DFT results

compound; space group; case; functional; average DOS within approximately ±0.4 eV of the Fermi level [states/eV per atom]
SrMgIrGe2; I-4m2; neutral Ir vacancy, 25-atom cell; r2SCAN; 0.487
Y4ScS5; I4/mmm, no. 139; neutral S vacancy (V_S) (next to 1 Sc and 5 Y), 50-atom cell; HSE06; 0.404
ScNiGa; Imma, no. 74; -; PBEsol; 0.726
beta-W-type Nb3In; -; vanadium substitutional on Nb, 1 in 24; PBEsol; 1.324